Simulation summary

Pd₂Li (Fd-3m, cubic), neutral lithium vacancy, in the lithium-rich limit, using a cell of 24 atoms / WC (remark: doubtful: it includes the strain energy of another functional's geometry) / E_form: 2.80 eV
TiWN (I41md), S substituting for N, 1 in 10 / HSEsol / density of states within about 0.4 eV of the Fermi energy: 0.372 states/eV per atom